Calculations on the (100) surface of RuSeTe (Pmn21) (3.9 Å film) with optB86b-vdW (remark: doubtful: it includes the strain energy of another functional's geometry) yield a surface energy of 1.09 J/m2.
With rigid-ion Morse (force field), we obtain for the SnSi2O6 (001) surface (C2/c) (t_film = 10.2 Å) a surface energy of 2.21 J/m2.
In the lab, Cd (phase not stated) shows a mean surface energy of 0.67 J/m² (573 K). Calculations on the face-centered cubic cadmium (111) surface (t_film = 22.7 Å) with DFT-PBEsol (remark: doubtful) yield a surface energy of 0.47 J/m2.
With PET-OMat-S (machine-learned potential), we obtain for the TaV2W3 (010) surface (Cmmm) (t_film = 6.7 Å) a surface energy of 2.82 J/m2.
With SevenNet-0 (machine-learned potential), we obtain for the (10-10) surface of TaMoN2 (P-3m1) (9.9 Å film) a surface energy of 1.05 J/m2.
Calculations on the (010) surface plane of sodium selenate (Na2SeO4) (Fddd) (t_film = 10.4 Å) with DFT-PBE yield a surface energy of 0.32 J/m2.
Calculations on the Ba2PCl (11-20) surface (R-3m) (t_film = 6.9 Å) with SevenNet-l3i5+D3(BJ) (machine-learned potential) yield a surface energy of 0.65 J/m2.
Calculations on the PbSiGe2 (11-20) surface (P3m1) (t_film = 6.2 Å) with optB88-vdW yield a surface energy of 0.55 J/m2.
Calculations on the ordered Cd0.5Hg0.5S0.5Se0.5 (11-20) surface (P3m1) (t_film = 8.5 Å) with DFT-PBEsol yield a surface energy of 0.24 J/m2.
With MACE-MPA-0 (machine-learned potential), we obtain for the (010) surface of VWSi4 (Cmmm) (7.8 Å film) a surface energy of 1.92 J/m2.
With SevenNet-l3i5 (machine-learned potential), we obtain for the CrTi3ZrN5 (110) surface (I4mm) (t_film = 4.3 Å) a surface energy of 1.05 J/m2.
With WC, we obtain for the ordered NbW0.5Mo0.5 (010) surface (Cmmm) (t_film = 6.8 Å) (remark: doubtful: it includes the strain energy of another functional's geometry) a surface energy of 2.91 J/m2.
Calculations on the ilmenite-type magnesium metagermanate (10-11) surface (t_film = 8.2 Å) with DFT-PBE yield a surface energy of 1.56 J/m2.
With DFT (LDA), we obtain for the (010) surface of SnSiO4 (Cmmm) (9.8 Å film) (remark: doubtful: it includes the strain energy of another functional's geometry) a surface energy of 1.55 J/m2.
With DFT-PBEsol, we obtain for the scheelite strontium tungstate (001) surface (I41/a) (t_film = 5.9 Å) a surface energy of 0.44 J/m2.
Calculations on the (100) surface plane of zirconium silicate (ZrSiO4) (I-4m2) (t_film = 9.3 Å) with DFT-PBE yield a surface energy of 0.74 J/m2.
With MACE-MPA-0 (machine-learned potential), we obtain for the Li2BaSi (100) surface (Pmmn) (t_film = 4.7 Å) a surface energy of 0.45 J/m2.
Calculations on the AuCd-type MoPt (001) surface (t_film = 9.8 Å) with MEAM (force field) yield a surface energy of 2.14 J/m2.
With PBE+D3(BJ), we obtain for the (110) surface plane of zinc germanate (Zn2GeO4) (I-42d) (t_film = 12.6 Å) (remark: doubtful: it includes the strain energy of another functional's geometry) a surface energy of 1.07 J/m2.
Calculations on the (010) surface plane of zirconium diphosphide (ZrP2) (Pnma) (t_film = 5.2 Å) with PET-MAD-S 1.6 (machine-learned potential) yield a surface energy of 1.22 J/m2.
Calculations on the VMoN2 (10-10) surface (P-3m1) (t_film = 4.8 Å) with PET-OMAD-S (machine-learned potential) yield a surface energy of 2.00 J/m2.
Calculations on the Mo4GaS8 (001) surface (F-43m) (t_film = 14.5 Å) with DFT-PBEsol yield a surface energy of 0.53 J/m2.
Calculations on the fcc ruthenium (111) surface (t_film = 13.2 Å) with EAM (force field) yield a surface energy of 2.67 J/m2.
Calculations on the Mg5ZnO6 (100) surface (C2/m) (t_film = 4.5 Å) with PW91 (remark: doubtful: it includes the strain energy of another functional's geometry) yield a surface energy of 2.43 J/m2.